Calculated properties

| compound | symmetry | case | theory | density of states within about 0.4 eV of the Fermi level [states/eV per atom] | spin polarisation near the Fermi level [%] | net spin moment of the cell [μB] | largest spin moment on one atom [μB] |
|---|---|---|---|---|---|---|---|
| FeNiB2 | Amm2 | neutral Fe vacancy, 24-atom cell | DFT-PBEsol | 0.441 | -1.50 | 3.939 | 0.938 |